DFT results

compound; symmetry; system; functional; result
TaNb₃Bi₄ intermetallic; Pmm2, #25; uniaxial strain ε = -1% along [001]; GGA-PBE; "longest Bi bond length in the first coordination shell 2.898 Å; average Poisson strain 0.303 %"
ZnBi intermetallic; Pbca, #61; (001)-plane biaxial strain: -0.8%; GGA-PBEsol; "longest Bi bond length in the first coordination shell 3.009 Å; perpendicular strain ε⊥ along the (001) normal 0.759 %"
BiSb3SeTe5; Cm; -3% biaxial strain in the (100) plane; PBE+D3(BJ); "longest Bi bond length in the first coordination shell 3.128 Å; perpendicular strain ε⊥ along the (100) normal 3.270 %"
niobium bismuth oxide (NbBi₂O₆); Pbca, #61; under 10 GPa; r2SCAN meta-GGA; "longest Bi bond length in the first coordination shell 2.661 Å; ΔV/V -10.91 %"
Bi-IV; -; (001)-plane biaxial strain: +0.8%; GGA-PBEsol; "longest Bi bond length in the first coordination shell 3.739 Å; perpendicular strain ε⊥ along the (001) normal -0.595 %"
Bi₂Sb₂P₃I₃; Cm, #8; (001)-plane biaxial strain: +0.5%; PBE+D3(BJ); "longest Bi bond length in the first coordination shell 2.677 Å; perpendicular strain ε⊥ along the (001) normal -0.640 %"
MnBiS2Cl; C2/m; +3% biaxial strain in the (001) plane; GGA-PBEsol; "longest Bi bond length in the first coordination shell 2.973 Å; perpendicular strain ε⊥ along the (001) normal -2.182 %"
BiSbTe₃; Cc, #9; under 0.5 GPa; GGA-PBE; "longest Bi bond length in the first coordination shell 3.681 Å; ΔV/V -2.946 %"
BiSb₃Se₄Te₂; Pm, #6; (001)-plane biaxial strain: +1.6%; PBE+D3(BJ); "longest Bi bond length in the first coordination shell 3.187 Å; perpendicular strain ε⊥ along the (001) normal -1.798 %"